First-principles data

When a B(Be) center in bromellite (beryllium oxide) (charge state +1) is calculated with r²SCAN (remark: such values missed their lab check, which had only other elements), the initial-state contribution to the Be 1s XPS binding-energy shift from the pristine crystal, averaged over 11 atoms 2.7 Å from the defect centre is 0.80 eV.
We ran RPBE on r2SCAN geometries on W_Ta in a-Ta50C25N25 (site-averaged) (remark: not checked against measurements; a learned potential made the glass) and found that its substitutional energy with respect to bulk tungsten and bulk tantalum is 1.15 eV.
When the aqueous oxidation of the Si-Si bond of Si(OSiH3)(SiH3)2-SiH3 (a cluster model of silicon under its native oxide) by HO2⁻ (1 M etchant, +3 explicit H2O, multi-step oxidation) is calculated with LC-ωPBE-D3(BJ)/SMD//B3LYP-D4 (remark: this method missed its lab check), the ΔGRC relative to isolated reactants (T = 25 °C) is 21.8 kJ mol⁻¹, the relative Gibbs free energy of Int1 (bond unbroken, 25 °C, separated reactants = 0) is 20.5 kJ mol⁻¹, the Gibbs energy of the second transition state relative to the separated reactants (Si-O forms and Si-O breaks, 25 °C) is 29.3 kJ/mol, the second-intermediate free energy referenced to the free reactants (adduct, 25 °C) is 3.2 kJ mol⁻¹, the Gibbs energy of the third transition state relative to the separated reactants (Si-O forms, Si-Si breaks and O-O breaks, 25 °C) is 34.9 kJ/mol and the Gibbs free energy of the product complex relative to the separated reactants at 25 °C is -513.2 kJ mol⁻¹.
When the aqueous cleavage of the Si-O bond of Si(OH)2-O in the ring Si(OH)2O(Si(OH)2O) (a cluster model of strained SiO2) by water (+3 explicit H2O, pure H2O, associative) is calculated with PBE0-D3(BJ)/SMD//B3LYP-D4 (remark: this method missed its lab check), the ΔGRC relative to isolated reactants (T = 25 °C) is -9.6 kJ mol⁻¹, the ΔG of TS1 for Si-O bond formation at 25 °C with respect to the separate reactants is 10.3 kJ mol⁻¹, the G(first intermediate, adduct) − G(separated reactants) at 25 °C is 3.8 kJ mol⁻¹, the second-intermediate free energy referenced to the free reactants (adduct, 25 °C) is 7.2 kJ mol⁻¹ and the Gibbs free energy of the product complex relative to the separated reactants at 25 °C is -85.1 kJ mol⁻¹.